Compound	Symmetry	Method	Remark	Alloy formation enthalpy from the Fd-3m parent compounds Sr2NF and Ca2NF [meV atom⁻¹]
monoclinic Sr3Ca5N4F4	Cm, no. 8	r2SCAN+D3(BJ)-ATM	doubtful: it includes the strain energy of another functional's geometry	23.74
SrCa3N2F2	R-3m	r2SCAN+D3(BJ)-ATM	doubtful: it includes the strain energy of another functional's geometry	24.56